{"formula": "Sr3In2SnGe", "sg": "Imm2", "xc": "HSE06", "formation energy [eV per atom]": -0.6}
{"formula": "Hf5W", "sg": "P4/mmm", "xc": "PBEsol", "remark": "without LO-TO splitting", "highest zone-center phonon frequency [cm⁻¹]": 150}
{"formula": "LuNi4Ge", "sg": "F-43m", "xc": "r2SCAN", "volume [Å³ per atom]": 13}
{"formula": "Si2CGe", "sg": "No. 122", "xc": "PBEsol", "volume [Å³ per atom]": 15}